DFT results

PET-OMAD-S (machine-learned potential) predicts that MgWO4 [Cmcm] has a VRH shear modulus G of 39.82 GPa, a Hill Young's modulus EH of 97.00 GPa, a ν (Hill average) of 0.218, a longitudinal sound speed in the polycrystalline material of 4.407 km/s, a polycrystalline shear wave velocity of 2.646 km/s and a θD from the mean sound velocity of 368.3 K.
MACE-MPA-0 (machine-learned potential) predicts that tetragonal CaFePtSi2 [I-4m2] has a VRH shear modulus G of 67.72 GPa, a Hill Young's modulus EH of 170.2 GPa, a C11 of 209.2 GPa, a C12 of 56.65 GPa, a C13 of 81.50 GPa and a C33 of 193.5 GPa.
PBEsol predicts that monoclinic Rb4Sn3GeSb2Bi2 [Cm] has a VRH shear modulus G of 12.82 GPa, a Hill Young's modulus EH of 32.37 GPa, a maximum phonon frequency at Γ (simulation cell) of 187.2 cm⁻¹, an enthalpy of mixing ΔH_mix from the P3m1 end members Rb2Sn2SbBi and Rb2Ge2SbBi of 7.852 meV atom⁻¹, a ν (Hill average) of 0.263 and a longitudinal sound speed in the polycrystalline material of 2.752 km/s.
PBEsol gives Ba2CuO2F [R-3m] a VRH shear modulus G of 13.39 GPa, a Hill Young's modulus EH of 36.91 GPa, a C11 of 82.23 GPa, a C12 of 54.39 GPa and a C13 of 39.34 GPa.
LDA gives tetragonal Ca3SnS4 [P4/mmm] a VRH shear modulus G of 40.21 GPa, a Hill Young's modulus EH of 100.2 GPa, a ν (Hill average) of 0.246, a longitudinal sound speed in the polycrystalline material of 5.914 km/s and a polycrystalline shear wave velocity of 3.430 km/s.
PET-OMat-S (machine-learned potential) gives tetragonal NiCo2Pd [P4mm] a VRH shear modulus G of 85.11 GPa, a Hill Young's modulus EH of 220.1 GPa, a C11 of 321.0 GPa, a C12 of 77.41 GPa, a C13 of 140.4 GPa and a C33 of 238.8 GPa.
MACE-MPA-0 (machine-learned potential) predicts that VRuCu2 [P4/mmm] has a VRH shear modulus G of 47.83 GPa, a Hill Young's modulus EH of 132.1 GPa, a C11 of 218.7 GPa, a C12 of 207.2 GPa, a C13 of 142.5 GPa and a C33 of 247.3 GPa.
MACE-MPA-0 (machine-learned potential) predicts that Ga7N2P4As [R3m] has a VRH shear modulus G of 37.87 GPa, a Hill Young's modulus EH of 98.50 GPa, a C11 of 132.6 GPa, a C12 of 58.29 GPa, a C13 of 50.07 GPa and a C33 of 159.1 GPa.